{"compound": "TiO2", "space_group": "Pnma", "method": "optB86b-vdW", "remark": "doubtful: it includes the strain energy of another functional's geometry", "enthalpy of formation [eV/atom]": -3.16, "experimental value": "TiO2 (phase not stated): formation enthalpy = -944 kJ/mol (298 K)"}
{"compound": "GeSi2N4", "space_group": "No. 11", "method": "mBJ", "computed width of the largest electronic gap close to EF [eV]": 5.242, "computed occupied-unoccupied gap [eV]": 5.242}
{"compound": "Li4SrP2 (lithium strontium phosphide)", "space_group": "No. 166", "system": "(10-10) facet, 6.1 Å film", "method": "PBE0@PBE", "ionisation energy [eV]": 3.81}
{"compound": "TiMoN2", "space_group": "P-6m2", "method": "DFT-PBEsol", "remark": "without LO-TO splitting", "highest phonon wavenumber at q = 0 (without LO–TO splitting) [cm⁻¹]": 606}
{"compound": "ordered BaCuP0.5Sb0.5", "space_group": "No. 187", "method": "DFT-PBE", "DOS within ~0.4 eV of EF [states/eV per atom]": 0.237}
{"compound": "ordered In0.8Ga0.2P", "space_group": "No. 8", "method": "DFT-PBEsol", "computed width of the largest electronic gap close to EF [eV]": 0.472, "computed occupied-unoccupied gap [eV]": 0.472, "experimental value": "In0.8Ga0.2P (alloy, F-43m): band gap = 1.54 eV (single crystal, 300 K, direct, absorption)"}
{"compound": "AlB2-type tantalum diboride (11-20) surface", "system": "4.6 Å film", "method": "rSCAN", "DOS within ~0.2 eV of EF [states/eV per atom]": 0.296}
{"compound": "theta-TaN", "space_group": "P-6m2", "method": "DFT-PBE", "unit cell dimension a [angstrom]": 2.952, "length of lattice vector c [angstrom]": 2.900, "volumetric mass density [g/cm^3]": 14.79, "mean NN distance [angstrom]": 2.238, "smallest interatomic separation [angstrom]": 2.238, "experimental value": "a = 2.936, c = 2.885 Å (B_h); TaN (phase not stated): density = 14.4 g/cm³"}
{"compound": "AuCrS2", "space_group": "R-3m", "method": "DFT-HSE06", "max. atomic spin moment ms [μ_B]": 3.101}
{"compound": "MgSiO3 (magnesium metasilicate)", "system": "thin film exposing the (001) face, about 7 Å thick", "method": "DFT-PBE", "ionisation energy [eV]": 6.65}
{"compound": "ordered Zr0.5Ti0.5Si", "system": "thin film exposing the (100) face, about 7 Å thick (on the ordered crystal's own axes), with Ta for the outermost Ti", "method": "DFT-PBE", "DOS within ~0.2 eV of EF [states/eV per atom]": 0.650}
{"compound": "CdPt3", "space_group": "Pm-3m", "method": "DFT-PBEsol", "unit cell dimension a [angstrom]": 3.981, "experimental value": "a = 3.977 Å (α', ordered Cu3Au type)"}
{"compound": "AlGaNP", "space_group": "No. 160", "system": "neutral P vacancy (V_P), 28-atom cell, from the pure elements", "method": "PBE+D3(BJ)", "remark": "doubtful: it includes the strain energy of another functional's geometry", "formation energy [eV]": 1.48}
{"compound": "Li4GeO4 (lithium orthogermanate)", "space_group": "No. 63", "system": "neutral O vacancy (V_O) (site 2 of 2), 36-atom cell, from the pure elements", "method": "DFT-PBEsol", "formation energy [eV]": 4.59}
{"compound": "InGaAl4N6", "space_group": "Cm", "method": "DFT-PBEsol", "volumetric mass density [g/cm^3]": 4.585, "mean NN distance [angstrom]": 1.912, "unit cell dimension a [angstrom]": 16.68, "unit-cell parameter b [angstrom]": 3.182, "length of lattice vector c [angstrom]": 5.138, "β (conventional cell) [°]": 90.16}
{"compound": "intermetallic PdNi2 (100) surface", "space_group": "No. 71", "system": "6.6 Å film", "method": "MEAM (force field)", "surface energy per unit area [J/m2]": 1.82}
{"compound": "Li2HfWO6 (lithium hafnium tungsten oxide)", "space_group": "No. 5", "method": "rSCAN", "computed bandgap [eV]": 3.79}
{"compound": "Si3N4 (silicon nitride)", "system": "thin film exposing the (0001) face, about 7 Å thick", "method": "DFT (LDA)", "electron affinity χ [eV]": 4.17}
{"compound": "ordered Sn0.75Si0.25O2", "space_group": "No. 71", "method": "MACE-MPA-0 (machine-learned potential)", "volume per atom [Å³ per atom]": 11.4}
{"compound": "Hf4TiSnS12 (hafnium titanium tin sulfide)", "space_group": "No. 2", "method": "DFT (LDA)", "remark": "doubtful: it includes the strain energy of another functional's geometry", "enthalpy of mixing ΔH_mix from the C2/m end members Hf2SnS6 and Hf2TiS6 [meV per atom]": 15.76}
{"compound": "cesium tin(IV) iodide double perovskite (111) surface", "system": "20.9 Å film", "method": "DFT-PBEsol", "electron affinity χ [eV]": 5.37}
{"compound": "Sb2SSeTe", "space_group": "No. 160", "system": "2D slab, 2 layers", "method": "r2SCAN+D4", "remark": "doubtful", "ionisation energy [eV]": 5.98}
{"compound": "SnGe2 (tin germanide)", "space_group": "No. 156", "method": "PBE+D3", "DOS within ~0.4 eV of EF [states/eV per atom]": 0.080}
{"compound": "intermetallic Fe2CoNi (010) surface", "space_group": "No. 8", "system": "6.3 Å film", "method": "SevenNet-0 (machine-learned potential)", "surface energy per unit area [J/m2]": 2.37}
{"compound": "ordered ThAs0.25P0.75", "space_group": "No. 229", "method": "DFT-r2SCAN", "DOS within ~0.4 eV of EF [states/eV per atom]": 0.670, "Voigt–Reuss–Hill shear modulus [GPa]": 38.73, "modulus of elasticity (Hill average) [GPa]": 103.7, "enthalpy of mixing ΔH_mix from the Pm-3m end members ThP and ThAs [meV per atom]": 8.579, "ν_VRH": 0.339, "longitudinal sound speed in the polycrystalline material [km/s]": 4.010}
{"compound": "InS (indium monosulfide)", "space_group": "No. 12", "system": "2D slab, 1 layer", "method": "DFT (LDA)", "electron affinity χ [eV]": 4.00}
{"compound": "cubic potassium borohydride (110) surface", "space_group": "No. 216", "system": "9.5 Å film", "method": "DFT (LDA)", "electron affinity χ [eV]": 1.17}
{"compound": "GaAl2PAs2", "space_group": "No. 156", "system": "neutral antisite Al on the Ga sublattice (Al_Ga), 24-atom cell, from the pure elements", "method": "DFT-PBEsol", "formation energy [eV]": -0.25}
{"compound": "MoW2O9", "space_group": "P-3m1", "method": "HSE06@PBE", "remark": "doubtful: the step to a band edge, which was taken from another method's bands, may not hold here", "computed bandgap [eV]": 1.90}
{"compound": "defect stannite zinc indium selenide (101) surface", "system": "5.1 Å film", "method": "HSE06@PBE", "electron affinity χ [eV]": 4.61}
{"compound": "intermetallic LuY (10-10) surface", "space_group": "No. 166", "system": "4.0 Å film", "method": "DFT-PBE", "workfunction [eV]": 2.96}
{"compound": "Si7C2Ge5", "space_group": "R3m", "system": "As substituting for Ge (site 4 of 5), 1 in 15", "method": "DFT-PBE", "remark": "doubtful: the cells may differ in a second way, such as a distortion that only some of them made, so their differences needn't come from the stated change", "unit cell dimension a [angstrom]": 3.783, "length of lattice vector c [angstrom]": 64.39, "average distance from the dopant site to its 4 nearest neighbors [angstrom]": 2.397, "lattice volume change on a per-atom basis [%]": 2.090}